DFT results

Na2InBiI6 [R3, No. 146] was studied in PET-OMat-S (machine-learned potential), where its atomic volume equals 43.5 A^3/atom.

Within r²SCAN, CsZnCoH6 [P312, No. 149] is found to have an atomic volume of 12.2 A^3/atom.